DFT results

According to PBEsol, MoWO₆ (space group #99) has a largest normal-mode wavenumber at the simulation cell's Brillouin-zone center of 1009 1/cm. According to HSE06, a (110)-oriented surface of SiCO₄ (space group #20) (9.0 Å film) has an electron affinity χ of 3.74 eV.